| Formula | Space group | System | Theory | Volume per atom [Å³/atom] |
|---|---|---|---|---|
| Zn3PdBa | Pm-3m, no. 221 | - | MACE-MPA-0 (machine-learned potential) | 24.6 |
| AlZnRhIr | P4_2/mmc, no. 131 | - | PET-OMAD-S (machine-learned potential) | 13.2 |
| ordered MgGeSb1.5P0.5 | C2, no. 5 | - | r2SCAN meta-GGA | 28.8 |
| CoAl6 | R-3m | spins ferromagnetic | DFT (PBEsol) | 15.0 |
| Ru3NbO8 | C2/m, no. 12 | - | WC | 10.8 |
| ordered In0.5Al2.5BN4 | P3m1, no. 156 | - | r2SCAN meta-GGA | 9.9 |
| Al2MgSiO6 | R-3, no. 148 | - | MACE-MPA-0 (machine-learned potential) | 9.2 |
| In2NbZr3C2 | P3m1, no. 156 | - | HSE12 | 17.4 |